DFT results

r²SCAN+rVV10 gives a one-monolayer-thick SnS nanosheet adopting the SnS structure type (under -2% uniaxial strain along the zigzag direction, armchair lattice constant fixed, relaxed from a polar initial structure) (remark: not checked against measurements) a smallest Sn-S separation for Sn atoms having 5 neighbors of 2.58 Å and a max. Sn-S distance (Sn CN = 5) of 3.27 Å.